Compound & Symmetry & Theory & Shear modulus [GPa] & Young's modulus [GPa] \\
\hline
CoRu$_{3}$ & P$\bar{3}$m1, trigonal & DFT-r2SCAN & 141 & 365 \\
CrVO4-type iron phosphate & - & r2SCAN+U & 73 & 180 \\
Ti2FePd & Fm-3m & DFT-r2SCAN & 49 & 132 \\
gallium trichloride & R$\bar{3}$c, rhombohedral & DFT-r2SCAN & 28 & 68 \\
Ge$_{6}$RuV$_{2}$ & C222, orthorhombic & DFT-r2SCAN & 100 & 246 \\
MgMnSc$_{4}$ & F$\bar{4}$3m, cubic & DFT-PBEsol & 19 & 51 \\
Mg$_{4}$N$_{8}$Ti$_{3}$V & P6$_{3}$/mmc, hexagonal & DFT-r2SCAN & 161 & 388 \\
FeO(OH)·H$_{2}$O & Cmc2$_{1}$, orthorhombic & r2SCAN+U+rVV10 & 30 & 81 \\
Fe$_{3}$NiO$_{6}$ & P2$_{1}$, monoclinic & r2SCAN+U & 87 & 228 \\
Zr2CaBaO6 & R3, No. 146 & DFT-r2SCAN & 81 & 205 \\
CaFe$_{8}$In$_{4}$O$_{24}$V$_{2}$ & P$\bar{3}$m1, trigonal & r2SCAN+U & 59 & 159 \\
Ti3Mn4Al & Im-3m & DFT-r2SCAN & 59 & 146 \\